Cd segregated at the Σ5 (210)[001] symmetric tilt grain boundary in fcc Al (1 solute atom per 0.89 nm²) was studied in PBEsol (remark: the same calculation in r2SCAN missed its lab check), where its segregation energy at the most stable site, relative to a substitutional site in bulk Al (negative = favorable segregation) equals -0.38 eV.